[r2SCAN+rVV10] Li2UCl6 (P-31c): volume = 24.0 Å^3/atom
[DD-RSH-CAM] Sr2Sc2(B2O5)(BO3)2 (P-1), lithium dopant on a strontium site (remark: further charges may be stable): (0/-) thermodynamic transition level above the valence band edge = 2.48 eV, (0/-) thermodynamic transition level below the conduction band edge = 6.23 eV